Simulation summary

Crystal	System	Theory	Remark	Ga 2p CLS, final-state term (zero at the mean line inside defect-free GaN) [eV]
GaN capped with SiO$_2$ on its polar surfaces	Ga atom (bonded to 2 O at 1.83 to 2.06 Å and 2 N at 1.90 Å; 2.0 Å from the defect's centre; 0.8 Å into the GaN from the interface at the Ga face (0001) of GaN) at an N vacancy (charge +3; 1.3 Å into the GaN from the interface at the Ga face (0001) of GaN) in a stack	PBEsol ΔSCF on HSE06 geometries	atoms' shifts narrowly missed their lab check; one small model of the interface; includes a wider rearrangement of the stack; atoms move off their sites	0.31